Simulation summary

compound; space group; method; orientationally averaged effective hole mass (harmonic average) [m0]; Hill shear modulus [GPa]; polycrystalline Young's modulus (Hill) [GPa]; elastic modulus C11 [GPa]; elastic modulus C12 [GPa]
trigonal Cd₆Se₅Te; P31m; GGA-PBEsol; 0.162; 14.90; 40.71; 71.56; 43.08